We ran r²SCAN on Dy3AgGeS7 (P63) and found that its dh is 9.2 pC/N, its minimum principal piezoelectric strain coefficient for a field along the polar axis is -19.7 pC/N, its highest piezoelectric charge constant in shear is 54.1 pC/N and its max. thickness-shear k² is 20.7 %.
We ran r²SCAN on Li2ZnTiO4 (I-4) and found that its dh is 0.0 pC/N, its highest piezoelectric charge constant in shear is 7.6 pC/N and its max. thickness-shear k² is 3.5 %.
We ran r²SCAN on K2SiH6 (P63mc) and found that its dh is 5.3 pC/N, its minimum principal piezoelectric strain coefficient for a field along the polar axis is -0.9 pC/N, its highest piezoelectric charge constant in shear is 9.6 pC/N and its max. thickness-shear k² is 1.9 %.
When Ca2MgN2 (Cmc21) is calculated with r2SCAN+rVV10, the dh is 1.7 pC/N, the minimum principal piezoelectric strain coefficient for a field along the polar axis is -2.7 pC/N, the highest piezoelectric charge constant in shear is 6.6 pC/N and the max. thickness-shear k² is 1.5 %.
We ran r²SCAN on LiBaRhF6 (P312) and found that its dh is 0.0 pC/N, its highest piezoelectric charge constant in shear is 7.2 pC/N and its max. thickness-shear k² is 0.7 %.
We ran r2SCAN+rVV10 on Li2CdBr4 (Pmn21) and found that its dh is 0.6 pC/N, its minimum principal piezoelectric strain coefficient for a field along the polar axis is -14.5 pC/N, its highest piezoelectric charge constant in shear is 31.3 pC/N and its max. thickness-shear k² is 12.0 %.
We ran r²SCAN on CsClO3 (R3m) and found that its dh is 5.2 pC/N, its minimum principal piezoelectric strain coefficient for a field along the polar axis is 0.4 pC/N, its highest piezoelectric charge constant in shear is 11.4 pC/N and its max. thickness-shear k² is 2.1 %.
When LiCaYN2 (P3m1) is calculated with r2SCAN+rVV10, the dh is 0.9 pC/N, the minimum principal piezoelectric strain coefficient for a field along the polar axis is -1.4 pC/N, the highest piezoelectric charge constant in shear is 27.1 pC/N and the max. thickness-shear k² is 12.5 %.
When Ba4OCl6 (P63mc) is calculated with r2SCAN+rVV10, the dh is 4.6 pC/N, the minimum principal piezoelectric strain coefficient for a field along the polar axis is -4.7 pC/N, the highest piezoelectric charge constant in shear is 15.2 pC/N and the max. thickness-shear k² is 3.8 %.
We ran r²SCAN on K4Al3Si3O12Cl (P-43n) and found that its dh is 0.0 pC/N, its highest piezoelectric charge constant in shear is 0.2 pC/N and its max. thickness-shear k² is 0.0 %.
When Li3NbS4 (P-43m) is calculated with r²SCAN, the dh is 0.0 pC/N, the highest piezoelectric charge constant in shear is 2.6 pC/N and the max. thickness-shear k² is 0.1 %.
When KNaTiO3 (I4mm) is calculated with r²SCAN, the dh is 2.4 pC/N, the minimum principal piezoelectric strain coefficient for a field along the polar axis is -0.8 pC/N, the highest piezoelectric charge constant in shear is 39.3 pC/N and the max. thickness-shear k² is 6.9 %.
We ran r²SCAN on La3BS6 (Cmc21) and found that its dh is 5.1 pC/N, its minimum principal piezoelectric strain coefficient for a field along the polar axis is 0.7 pC/N, its highest piezoelectric charge constant in shear is 13.1 pC/N and its max. thickness-shear k² is 2.9 %.
When RbI2O5F (Pc) is calculated with r2SCAN+rVV10, the dh is 32.9 pC/N, the highest piezoelectric charge constant in shear is 59.0 pC/N and the max. thickness-shear k² is 32.7 %.
We ran r²SCAN on GaSbO3 (Pc) and found that its dh is 3.0 pC/N, its highest piezoelectric charge constant in shear is 53.2 pC/N and its max. thickness-shear k² is 38.9 %.
We ran r²SCAN on Ga2O3 (P21) and found that its dh is 2.8 pC/N, its minimum principal piezoelectric strain coefficient for a field along the polar axis is -6.1 pC/N, its highest piezoelectric charge constant in shear is 15.2 pC/N and its max. thickness-shear k² is 9.1 %.
When Ca13Mg8Te7O42 (R3) is calculated with r²SCAN, the dh is 7.0 pC/N, the minimum principal piezoelectric strain coefficient for a field along the polar axis is -3.4 pC/N, the highest piezoelectric charge constant in shear is 13.9 pC/N and the max. thickness-shear k² is 4.1 %.
When Na6CdTe4 (P-42m) is calculated with r2SCAN+rVV10, the dh is 0.0 pC/N, the highest piezoelectric charge constant in shear is 6.3 pC/N and the max. thickness-shear k² is 0.5 %.
When LiNbWO6 (R3) is calculated with r²SCAN, the dh is 10.3 pC/N, the minimum principal piezoelectric strain coefficient for a field along the polar axis is 0.4 pC/N, the highest piezoelectric charge constant in shear is 201.1 pC/N and the max. thickness-shear k² is 71.8 %.
We ran r²SCAN on Li2BeH4 (I-4) and found that its dh is 0.0 pC/N, its highest piezoelectric charge constant in shear is 30.2 pC/N and its max. thickness-shear k² is 14.0 %.
When TiPN3 (Amm2) is calculated with r²SCAN, the dh is 1.0 pC/N, the minimum principal piezoelectric strain coefficient for a field along the polar axis is -2.8 pC/N, the highest piezoelectric charge constant in shear is 33.2 pC/N and the max. thickness-shear k² is 13.5 %.
We ran r²SCAN on In(SH)S (Pmn21) and found that its dh is 24.8 pC/N, its minimum principal piezoelectric strain coefficient for a field along the polar axis is -8.3 pC/N, its highest piezoelectric charge constant in shear is 51.2 pC/N and its max. thickness-shear k² is 26.6 %.
We ran r²SCAN on Rb4Ta3SbO12 (C2) and found that its dh is 1.8 pC/N, its minimum principal piezoelectric strain coefficient for a field along the polar axis is -1.1 pC/N, its highest piezoelectric charge constant in shear is 5.5 pC/N and its max. thickness-shear k² is 0.9 %.
When CaBO2(OH) (P21) is calculated with r²SCAN, the dh is 0.8 pC/N, the minimum principal piezoelectric strain coefficient for a field along the polar axis is -1.7 pC/N, the highest piezoelectric charge constant in shear is 3.0 pC/N and the max. thickness-shear k² is 0.8 %.